Calculated properties

LDA run on tetragonal BeSe in P42/mnm, tetragonal finished: ε(0) = 7.4
PET-OMat-S (machine-learned potential) run on trigonal Ga2LaSi2 in P-3m1, trigonal (remark: without LO-TO splitting) finished: highest Γ-point phonon frequency = 284 cm⁻¹
LAK run on tetragonal Ga2CuLaAg in I-4m2, tetragonal (remark: doubtful: it includes the strain energy of another functional's geometry) finished: formation enthalpy = -0.39 eV atom⁻¹
LDA run on rhombohedral Ga4HgP4Te in R3m, rhombohedral, -1.2% (0001) biaxial strain finished: V/N = 21.6 Å3/atom
HSE12 run on t-ZrO2, ε_[100] = +1%, uniaxial finished: calculated minimum vertical band gap = 6.255 eV; vs experimental value: ZrO2 (tetragonal, P42/nmc): smallest direct gap = 5.87 eV (film, nanostructure, 5 nm layers in Al2O3 nanolaminate, Al2O3 absorption subtracted, optical transmission and reflection)
HSE run on tetragonal Co2YB2 in I4/mmm, tetragonal finished: calculated band gap = 0.00 eV
GGA-PBEsol run on orthorhombic CuNi3Ti4 in Pmmm, orthorhombic finished: V/N = 13.3 Å3/atom
HSE run on orthorhombic MgAg2GeS2Te2 in Fmm2, orthorhombic finished: calculated band gap = 0.67 eV
v2-sregTM run on Ba2SiGe in Amm2 (remark: doubtful) finished: average electron speed at the Fermi level = 2.710 10⁵ m/s
GGA-PBEsol run on monoclinic BiLaK2Te4 in P2/m, monoclinic (remark: doubtful: two programs disagree under PBEsol) finished: CBM effective mass = 0.27 m₀
PBE0 run on trigonal FeRbO6Cl in P312, trigonal finished: V/N = 13.4 Å3/atom
LDA run on orthorhombic InBPAs in Pmm2, orthorhombic finished: formation enthalpy = 0.02 eV atom⁻¹